Simulation summary

Within DFT (LDA), C1 Si1 (P-6m2) (-2% uniaxial strain along [0001]) is found to have an energy relative to the unstrained cell of 1.224 meV/atom and a uniaxial stress, positive in tension of -0.768 GPa.
2H-ScCuO2 (+3.38% shear strain between [0001] and [11-20]) was studied in mBEEF, where its energy relative to the unstrained cell equals 1.407 meV/atom and its shear stress equals 0.939 GPa.
Within DFT-PBEsol, Al2 Ga1 P2 Sb1 (I-4m2) (-1.2% uniaxial strain along [001]) is found to have an energy relative to the unstrained cell of 0.806 meV/atom and a uniaxial stress, positive in tension of -0.873 GPa.
Ba1 Ca1 Te3 Zn1 (Cmcm) (+2.25% shear strain between [001] and [100]) was studied in DFT-r2SCAN, where its energy relative to the unstrained cell equals 1.062 meV/atom and its shear stress equals 0.449 GPa.
Within DFT-HSE06, alpha-Sn (Fd-3m) (+2.4% biaxial strain in the (001) plane) is found to have an energy relative to the unstrained cell of 8.567 meV/atom and a mean in-plane stress, positive in tension of 1.603 GPa.
Within DFT-r2SCAN, Li2 Mg1 N2 Zn1 (R3m) (+1.5% shear strain between [11-20] and [1-100]) is found to have an energy relative to the unstrained cell of 0.635 meV/atom and a shear stress of 1.374 GPa.
NaAlSe2 (C2) (-1.2% uniaxial strain along [010]) was studied in DFT-r2SCAN, where its energy relative to the unstrained cell equals 0.349 meV/atom and its uniaxial stress, positive in tension equals -0.255 GPa.
Within MACE-MPA-0+D3(BJ) (machine-learned potential), rhombohedral Sb2Te3 (R-3m) (+1.6% uniaxial strain along [1-100], other dimensions held) is found to have an energy relative to the unstrained cell of 1.665 meV/atom and a uniaxial stress, positive in tension of 1.045 GPa.
Within DFT-r2SCAN, Al3 P2 Sb1 (I-4m2) (+2% biaxial strain in the (001) plane, other dimensions held) is found to have an energy relative to the unstrained cell of 9.706 meV/atom and a mean in-plane stress, positive in tension of 3.220 GPa.
Cr1 Rh2 (P63/mmc) (+2% biaxial strain in the (11-20) plane) was studied in SevenNet-l3i5 (machine-learned potential), where its energy relative to the unstrained cell equals 9.664 meV/atom and its mean in-plane stress, positive in tension equals 5.834 GPa.
B5 P3 Sb2 (R3m) (+3% biaxial strain in the (0001) plane) was studied in DFT-PBEsol, where its energy relative to the unstrained cell equals 25.02 meV/atom and its mean in-plane stress, positive in tension equals 9.013 GPa.
Within DFT-r2SCAN, Mg3HgS4 (P-43m) (+2% biaxial strain in the (110) plane) is found to have an energy relative to the unstrained cell of 5.602 meV/atom and a mean in-plane stress, positive in tension of 1.920 GPa.
Pb3 S4 Se2 Sn3 (P3m1) (+2% uniaxial strain along [0001]) was studied in DFT-r2SCAN, where its energy relative to the unstrained cell equals 1.146 meV/atom and its uniaxial stress, positive in tension equals 0.569 GPa.
As1 Ba4 Bi1 O8 (Cmmm) (+1.5% uniaxial strain along [100], other dimensions held) was studied in MACE-MPA-0 (machine-learned potential), where its energy relative to the unstrained cell equals 1.569 meV/atom and its uniaxial stress, positive in tension equals 1.865 GPa.
Al1 Co1 Mn2 (F-43m) (+4.5% shear strain between [110] and [001]) was studied in r2SCAN+rVV10, where its energy relative to the unstrained cell equals 9.911 meV/atom and its shear stress equals 5.484 GPa.
N3 Sc2 Zr1 (Immm) (-1.5% uniaxial strain along [010], other dimensions held) was studied in SevenNet-l3i5 (machine-learned potential), where its energy relative to the unstrained cell equals 3.695 meV/atom and its uniaxial stress, positive in tension equals -6.931 GPa.
tau-MnAl (P4/mmm) (-1.6% biaxial strain in the (110) plane) was studied in SevenNet-l3i5 (machine-learned potential), where its energy relative to the unstrained cell equals 3.901 meV/atom and its mean in-plane stress, positive in tension equals -3.028 GPa.
Within EAM (force field), TaMo6 (R-3m) (-2% biaxial strain in the (0001) plane) is found to have an energy relative to the unstrained cell of 16.92 meV/atom and a mean in-plane stress, positive in tension of -8.579 GPa.
zinc-blende CdSe (+3% biaxial strain in the (111) plane, other dimensions held) was studied in DFT (LDA), where its energy relative to the unstrained cell equals 18.16 meV/atom and its mean in-plane stress, positive in tension equals 3.526 GPa.
Al1 Ta4 W5 (P4/mmm) (-0.5% biaxial strain in the (001) plane) was studied in EAM (force field), where its energy relative to the unstrained cell equals 0.830 meV/atom and its mean in-plane stress, positive in tension equals -1.573 GPa.
Cl2 Fe2 O1 S2 Sr2 (I4/mmm) (-2% uniaxial strain along [001]) was studied in MACE-MPA-0 (machine-learned potential), where its energy relative to the unstrained cell equals 1.729 meV/atom and its uniaxial stress, positive in tension equals -1.298 GPa.
Within OFR2, Mg1 O4 S1 (I-4) (-1% uniaxial strain along [001]) is found to have an energy relative to the unstrained cell of 0.088 meV/atom and a uniaxial stress, positive in tension of -0.127 GPa.
MgCdHg2Se4 (I-42m) (+1.6% uniaxial strain along [100], other dimensions held) was studied in PET-OMAD-S+D3(BJ) (machine-learned potential), where its energy relative to the unstrained cell equals 1.388 meV/atom and its uniaxial stress, positive in tension equals 1.013 GPa.
TaPd (P4/nmm) (+3% biaxial strain in the (001) plane, other dimensions held) was studied in EAM (force field) (remark: doubtful: it relaxed to a cell whose proportions differ from the given one's by over 8%), where its energy relative to the unstrained cell equals 31.45 meV/atom and its mean in-plane stress, positive in tension equals 9.304 GPa.